Simulation summary

InAl3P2SbAs (#8)
functional: PET-OMAD-S (machine-learned potential)
formation energy: -0.3 eV per atom

TaHfMoS6 (#156)
functional: r²SCAN+D3(BJ)
formation energy: -1.3 eV per atom

Mg3Ir2ZnSi2 (P3m1)
functional: rVV10
formation energy: -0.5 eV per atom

ScZn2Al3 (#191)
functional: DFT-r2SCAN
formation energy: -0.1 eV per atom